Calculations on interstitial carbon at the 90° Shockley partial with an silicon core in cubic SiC (silicon carbide) in F-43m (Burgers vector 1/6⟨112⟩, line along ⟨110⟩, glide plane (111), core structure: glide set, with the double-period reconstruction, one defect per 12.3 Å of line) with r2SCAN yield a lowest-energy site to core center distance (q = +1) of 0.3 angstrom and a Voronoi excess volume, before segregation, of its most favourable core site at charge +1 of 5.4 %.